Computed values

Compound & Space group & Functional & Result \\
\hline
La2Rh4Sb3As & P-4m2 & DFT (r2SCAN) & mean Bader charge on lanthanum atoms 1.59 e; mean Bader charge on rhodium atoms -0.73 e; mean Bader charge on antimony atoms 0.02 e; mean Bader charge on arsenic atoms -0.33 e \\
monoclinic YbTh(PO₄)₂ & C2, no. 5 & DFT (r2SCAN) & ΔH_f -3.13 eV atom⁻¹ \\
triclinic Sr₃FeNb₂O₉ & P1̄, no. 2 & r2SCAN+U & first-neighbor distance r(Nb–O) 1.91 angstrom; first-neighbor distance r(Fe–O) 2.01 angstrom; first-neighbor distance r(Sr–O) 2.66 angstrom \\
tetragonal ScMnRu₂C & P4/mmm, no. 123 & DFT (r2SCAN) & bare plasma frequency ω_pl 3.59 eV; r.m.s. Fermi speed 3.99 ×10⁵ m/s; ρ_0 × λ 16.4 ×10⁻¹⁶ Ω m²; minimum unscreened plasma frequency 3.21 eV; largest principal plasma frequency 4.25 eV; ρλ product along the best axis 12.1 ×10⁻¹⁶ Ω m² \\